DFT results

With HSE06 (relaxed in HSE06), we obtain for F on O's site in amorphous InGaZnO4 of low density (5.24 g/cm³) (mean over sites, Fermi level at the conduction band minimum, against ½F2 and ½O2) (remark: a learned potential made the glass; not checked against measurements; some of its traps are shallow in r2SCAN, and may ionise in a larger cell) a formation energy in charge state -1 of 0.21 eV.

With r²SCAN+rVV10, we obtain for AlCl3 adsorbed on α-quartz SiO2(10-10) with 7.6 vicinal silanols per nm² (molecular adsorption, coverage 0.76 nm⁻²) (remark: this method missed its lab check; counts from the monomer, though the vapour can be largely dimers) an adsorbate binding energy E<sub>b</sub> (more negative = stronger binding) of -1.79 eV.